Computed values

Formula, Space group, Case, Functional, Remark, Result
diamond cubic Si, Fd-3m, "interstitial Sc, charge +2, spin 1/2, about C3v symmetry, nucleus: Si with 4 Si at 2.33 to 2.35 Å, 4.82 Å from the atom with the most spin", HSE06, -, net spin on the atom (in its Voronoi cell) 0.001 electrons; net s spin on the atom (in its PAW sphere) 0.002 electrons; net p spin on the atom (in its PAW sphere) -0.001 electrons
alpha-quartz silica, -, "carbon–carbon complex (C(O)–C(O)), charge +1, spin 1/2, about C1 symmetry, nucleus: Si with 3 O at 1.59 to 1.60 Å and 1 C at 1.88 Å, 3.08 Å from the atom with the most spin", r2SCAN on HSE06 geometries, this charge is never the stable one, net spin on the atom (in its Voronoi cell) 0.042 electrons
zinc-blende SiGe, F-43m, "vacancy of Ge next to interstitial F, an ordered alloy, charge -1, spin 1, about Cs symmetry, nucleus: Si with 4 Ge at 2.40 to 2.42 Å, 2.42 Å from the atom with the most spin, mean of 2 alike, the higher in isotropic coupling's size of 2 such", PBEsol on HSE06 geometries, -, net spin on the atom (in its Voronoi cell) 0.052 electrons
4H-SiC, P63mc, "Mg on Si's site, 4H polytype, charge -1, spin 1/2, on the quasi-cubic site of Si, about Cs symmetry, nucleus: Si with 4 C at 1.85 to 1.89 Å, 1.85 Å from the atom with the most spin, mean of 2 alike", r2SCAN on HSE06 geometries, -, net spin on the atom (in its Voronoi cell) 0.000 electrons